Calculations on O₆PtSrTe in P312, trigonal with r²SCAN yield an average LO phonon energy of 48 meV. Calculations on Ag₂Mg₂O₆Te in C2/m, monoclinic with r²SCAN yield an average LO phonon energy of 62 meV. Calculations on PbS₄Tl₂Zr in C2/c, monoclinic with r2SCAN+rVV10 and r2SCAN yield an average LO phonon energy of 28 meV. Calculations on KMgSb in P4/nmm, tetragonal with r2SCAN+rVV10 and r2SCAN yield an average LO phonon energy of 23 meV. Calculations on CsSnSe3 in P-1 with r2SCAN+rVV10 and r2SCAN yield an average LO phonon energy of 17 meV. With r²SCAN, we obtain for Ba₉Ge₄O in I4/m, tetragonal an average LO phonon energy of 16 meV. Calculations on B₃LiS₆Sr in Cc, monoclinic with r²SCAN yield an average LO phonon energy of 30 meV. With r2SCAN+rVV10 and r2SCAN, we obtain for BO₃Sb in Cc, monoclinic an average LO phonon energy of 67 meV. Calculations on BiInO₃ in Pnma, orthorhombic with r²SCAN yield an average LO phonon energy of 50 meV. Calculations on AsCaNSr₂ in P4/mmm, tetragonal with r2SCAN+rVV10 and r2SCAN yield an average LO phonon energy of 29 meV. Calculations on La₂MgO₆Sn in P2₁/c, monoclinic with r²SCAN yield an average LO phonon energy of 62 meV. With r²SCAN, we obtain for O₂Sr in Pnma, orthorhombic an average LO phonon energy of 47 meV. Calculations on HgS₂Zn in Pmn2₁, orthorhombic with r²SCAN yield an average LO phonon energy of 27 meV. Calculations on Cs₂Te₂ in Pbam, orthorhombic with r2SCAN+rVV10 and r2SCAN yield an average LO phonon energy of 11 meV. Calculations on Ca₂NSbSr in P4/mmm, tetragonal with r²SCAN yield an average LO phonon energy of 35 meV. Calculations on BeS₂Zn in R3m, rhombohedral with r²SCAN yield an average LO phonon energy of 56 meV. With r2SCAN+rVV10 and r2SCAN, we obtain for CdBeTe2 in Pmc21 an average LO phonon energy of 27 meV. Calculations on Ga2TeSe2 in I41md with r2SCAN+rVV10 and r2SCAN yield an average LO phonon energy of 25 meV. Calculations on Mg3PN in P4/mbm with r²SCAN yield an average LO phonon energy of 49 meV. Calculations on rocksalt CaPo with r2SCAN+rVV10 and r2SCAN yield an average LO phonon energy of 25 meV. With r²SCAN, we obtain for As₃Ca₃Ga in Pnma, orthorhombic an average LO phonon energy of 27 meV. With r2SCAN+rVV10 and r2SCAN, we obtain for Ag₂S₂SnTe in Cmc2₁, orthorhombic an average LO phonon energy of 23 meV. With r²SCAN, we obtain for Sc₂Se₃ in P3̄1c, trigonal an average LO phonon energy of 36 meV. With r²SCAN, we obtain for CuPrS₂ in P2₁/c, monoclinic an average LO phonon energy of 32 meV.